{"compound": "tetragonal AlCd2AgSe4", "space_group": "I-42m", "method": "PBEsol", "lowest zone-center optical phonon frequency (negative if imaginary) [1/cm]": 32.95}
{"compound": "Ca3Au8Sn3", "space_group": "P-1", "system": "neutral Sn-on-Ca antisite (next to 12 Au and 4 Sn), 28-atom cell", "method": "HSE12s", "D(E) averaged from about 0.4 eV below to about 0.4 eV above E_F [states/eV per atom]": 0.328}
{"compound": "HfTi5In6", "space_group": "Immm", "system": "(001) surface, 19.0 Å film", "method": "optB88-vdW", "remark": "doubtful: it includes the strain energy of another functional's geometry", "E_surf [J/m^2]": 1.31}
{"compound": "tetragonal Zn5NiPd", "space_group": "P4/mmm", "system": "Ni-site Al, 1/4 substitution", "method": "r²SCAN", "D(E) averaged from about 0.4 eV below to about 0.4 eV above E_F [states/eV per atom]": 0.311}